First-principles data

compound; symmetry; method; result
FrGdCdTe3; Cmcm; r²SCAN+rVV10; CBM effective mass 41.00 mₑ
ZrVP; P4/nmm, No. 129; r²SCAN; "Zr 4d projected DOS at the Fermi level (states/eV per Zr atom) 0.66; V 3d projected DOS at the Fermi level (states/eV per V atom) 0.93; P 3p projected DOS at the Fermi level (states/eV per P atom) 0.096"
C21H14ClNO; P-1, No. 2; r²SCAN+rVV10; "occupation n_2p per N atom 3.4; nitrogen 2p band centre (filled states only, valence band top at zero) -5.85 eV; occupation n_3p per Cl atom 5.1; chlorine 3p band centre (filled states only, valence band top at zero) -3.25 eV"
KAgTiTe3; P21/m; r²SCAN+rVV10; "energy above the hull (EAH) 7 meV atom⁻¹; E_coh 3.55 eV/atom; volumetric mass density 5.55 g/cc; formation energy with SOC -0.790 eV/atom"